Calculated properties

DFT (r2SCAN) run on Mo at the Σ9 (221)[1-10] symmetric tilt grain boundary in fcc Cu, substituting for Cu, 1.3 solute atoms per nm² (remark: the functionals differ on the solute's moment) finished: magnetic moment of the Mo solute = 0.85 μB